Computed values

Compound	System	Functional	Remark	Result
bare Rh(111)	Cl atom (in Cl5W; bonded to W, and to 2 Rh of the surface) of reacted WCl6 (split into Cl5W (on Rh) and Cl (on Rh)), coverage 1.01 per nm²	r2SCAN+rVV10	other products may be lower	length of the Cl–W bond 2.60 Å; d_min(Cl_ads–Rh_surf) 2.46 Å; d_max(Cl–Rh) to the surface 2.57 Å; height z (z = 0 at the top heavy atom of the adsorbate-free surface) 2.1 Å
clean (010)-oriented NiSi surface (Pnma convention, b shorter than a and c)	Cl atom (bonded to W) of intact adsorbed WOCl4, coverage 0.89 × 10¹⁴ cm⁻²	r2SCAN+rVV10	the thin slab distorts; the surface is metastable, as it has a lower form; at best metastable, as a reacted form is lower	length of the Cl–W bond 2.31 Å; height z (z = 0 at the top heavy atom of the adsorbate-free surface) 4.3 Å
bare RuAl (110) substrate	Cl atom (bonded to W, and to Ru of the surface; one of 4 alike) of intact adsorbed WCl5, coverage 1.00 × 10¹⁴ cm⁻²	r2SCAN+rVV10	at best metastable, as a reacted form is lower	length of the Cl–W bond 2.42 Å; adsorbate–substrate bond distance d(Cl–Ru) 2.37 Å; height z (z = 0 at the top heavy atom of the adsorbate-free surface) 2.5 Å
Ir(111), with a quarter layer of O in fcc hollows (2×2)	Cl atom (bonded to W, and to Ir of the surface; one of 2 alike) of intact adsorbed WCl5, coverage 0.98 per nm²	r2SCAN+rVV10	a bond of the surface opens	length of the Cl–W bond 2.50 Å; adsorbate–substrate bond distance d(Cl–Ir) 2.39 Å; height z (z = 0 at the top heavy atom of the adsorbate-free surface) 1.2 Å
clean Mo(110)	Cl atom (in Cl4W; bonded to W, and to 2 Mo of the surface) of the adsorbed product of the step WCl5 → WCl4* + Cl*, coverage 0.89 × 10¹⁴ cm⁻²	r2SCAN+rVV10	the product may have lower forms	length of the Cl–W bond 2.54 Å; d_min(Cl_ads–Mo_surf) 2.56 Å; d_max(Cl–Mo) to the surface 2.76 Å; height z (z = 0 at the top heavy atom of the adsorbate-free surface) 2.3 Å